{"compound": "Mg at the Σ7 (321)[-111] symmetric tilt grain boundary in bcc Mo", "system": "substituting for Mo, 1.08 solute atoms per nm²", "method": "PBEsol + Landauer transport", "remark": "the same calculation in r2SCAN missed its lab check on pure metals' clean boundaries; may not be converged", "specific resistance added to the clean boundary's [fΩ m²]": 0.082, "specific resistance [fΩ m²]": 0.820, "mean electron reflection probability [%]": 50.3, "Landauer conductance per area [×10¹⁵ S/m²]": 0.6130}
{"compound": "W at the Σ3(112)[1-10] symmetric tilt GB in fcc Rh", "system": "replacing Rh, 2.83 solute atoms per nm²", "method": "LAK + Landauer transport", "remark": "the same calculation in r2SCAN missed its lab check on pure metals' clean boundaries; the solute hardly binds there; the solute's site lies off the boundary plane; may not be converged", "specific resistance added to the clean boundary's [fΩ m²]": 0.087, "specific resistance [fΩ m²]": 0.434, "mean electron reflection probability [%]": 50.3, "Landauer conductance per area [×10¹⁵ S/m²]": 1.158}
{"compound": "nitrogen at the symmetric [-111] tilt boundary Σ7 (321) of fcc iridium", "system": "interstitially segregated, 3.62 solute atoms per square nanometre", "method": "LAK + Landauer transport", "remark": "the same calculation in r2SCAN missed its lab check on pure metals' clean boundaries; may not be converged", "specific resistance added to the clean boundary's [fΩ m²]": -0.078, "specific resistance [fΩ m²]": 0.739, "mean electron reflection probability [%]": 59.3, "Landauer conductance per area [×10¹⁵ S/m²]": 0.8033}
{"compound": "W on the Si site at the (101) twin boundary in MnP-type NiSi", "system": "solute coverage of 1.98 nm⁻²", "method": "PBEsol + Landauer transport", "remark": "the same calculation in r2SCAN missed its lab check on pure metals' clean boundaries; a lower structure may exist; may not be converged", "specific resistance added to the clean boundary's [fΩ m²]": 0.74, "specific resistance [fΩ m²]": 2.35, "mean electron reflection probability [%]": 59.8, "Landauer conductance per area [×10¹⁵ S/m²]": 0.2544}
{"compound": "O at the Σ5 (210)[001] symmetric tilt grain boundary of Al (fcc)", "system": "interstitially segregated, 1.12 solute atoms per square nanometre", "method": "r2SCAN + Landauer transport", "remark": "this method missed its lab check on pure metals' clean boundaries; may not be converged", "specific resistance added to the clean boundary's [fΩ m²]": 0.061, "specific resistance [fΩ m²]": 0.498, "mean electron reflection probability [%]": 41.3, "Landauer conductance per area [×10¹⁵ S/m²]": 0.8289}
{"compound": "Ni occupying Ti sites at the (113) twin plane in C54 TiSi2", "system": "coverage of 2.79 solute atoms per nm², with c the longest axis and a the shortest", "method": "r2SCAN + Landauer transport", "remark": "this method missed its lab check on pure metals' clean boundaries; the solute changed the boundary's structure; may not be converged", "specific resistance added to the clean boundary's [fΩ m²]": 0.050, "specific resistance [fΩ m²]": 1.72, "mean electron reflection probability [%]": 50.9, "Landauer conductance per area [×10¹⁵ S/m²]": 0.2951}
{"compound": "Mo_Al at the Σ11 (113)[1-10] STGB in L1₂ Al3Sc", "system": "solute coverage of 1.81 nm⁻²", "method": "r2SCAN + Landauer transport", "remark": "this method missed its lab check on pure metals' clean boundaries; may not be converged", "specific resistance added to the clean boundary's [fΩ m²]": -0.1, "specific resistance [fΩ m²]": 1.64, "mean electron reflection probability [%]": 48.5, "Landauer conductance per area [×10¹⁵ S/m²]": 0.2950}
{"compound": "Ti substituting for Ru at the Σ7 (321)[-111] symmetric tilt grain boundary in CsCl-type RuAl", "system": "3.0 solute atoms per nm²", "method": "r2SCAN + Landauer transport", "remark": "this method missed its lab check on pure metals' clean boundaries; the solute changed the boundary's structure; may not be converged", "specific resistance added to the clean boundary's [fΩ m²]": 0.36, "specific resistance [fΩ m²]": 1.48, "mean electron reflection probability [%]": 66.9, "Landauer conductance per area [×10¹⁵ S/m²]": 0.4530}
{"compound": "Ni-site W in the Σ5 (210)/[001] symmetric tilt GB of NiAl with the CsCl structure", "system": "solute coverage of 5.45 nm⁻²", "method": "r2SCAN + Landauer transport", "remark": "this method missed its lab check on pure metals' clean boundaries; the solute changed the boundary's structure; may not be converged", "specific resistance added to the clean boundary's [fΩ m²]": 0.911, "specific resistance [fΩ m²]": 1.73, "mean electron reflection probability [%]": 63.7, "Landauer conductance per area [×10¹⁵ S/m²]": 0.3688}
{"compound": "B-doped Σ17(530)[001] symmetric tilt grain boundary in bcc W", "system": "interstitially segregated, 3.42 solute atoms per square nanometre", "method": "PBEsol + Landauer transport", "remark": "the same calculation in r2SCAN missed its lab check on pure metals' clean boundaries; the solute changed the boundary's structure; the functionals differ widely on the added resistance; may not be converged", "specific resistance added to the clean boundary's [fΩ m²]": -0.060, "specific resistance [fΩ m²]": 1.33, "mean electron reflection probability [%]": 55.1, "Landauer conductance per area [×10¹⁵ S/m²]": 0.4140}
{"compound": "H at the Σ11 (332)[1-10] STGB in fcc Cu", "system": "interstitially segregated, 3.34 solute atoms per square nanometre", "method": "PBEsol + Landauer transport", "remark": "the same calculation in r2SCAN missed its lab check on pure metals' clean boundaries; may not be converged", "specific resistance added to the clean boundary's [fΩ m²]": 0.065, "specific resistance [fΩ m²]": 0.246, "mean electron reflection probability [%]": 21.7, "Landauer conductance per area [×10¹⁵ S/m²]": 0.8796}
{"compound": "Cl substituting for Al at the Σ5 (310)[001] symmetric tilt grain boundary in θ-CuAl2", "system": "2.2 solute atoms per nm²", "method": "PBEsol + Landauer transport", "remark": "the same calculation in r2SCAN missed its lab check on pure metals' clean boundaries; may include another fault beside the boundary; may not be converged", "specific resistance added to the clean boundary's [fΩ m²]": 0.306, "specific resistance [fΩ m²]": 0.753, "mean electron reflection probability [%]": 41.8, "Landauer conductance per area [×10¹⁵ S/m²]": 0.5559}